Computed values

Within HSE, the Mg_Hf–Al_Hf center in m-hafnium oxide (remark: the host may rearrange around Al_Hf–Mg_Hf(0); shallow levels aren't counted) is found to have a highest stable charge of 0 e.